DFT results

Compound  Symmetry  Case  Functional  Result
trigonal Ge6SiC  P3m1  -  GFN1-xTB (tight binding)  volume 21 Å³ per atom
monoclinic LaIr  C2/m  -  AM05  volume 30 Å³ per atom
orthorhombic ZrNb5  Cmmm  at 7.5 GPa  DFT (r2SCAN)  calculated band gap 0.0 eV
TaNS  R-3m  -  PBEsol0  calculated band gap 2.1 eV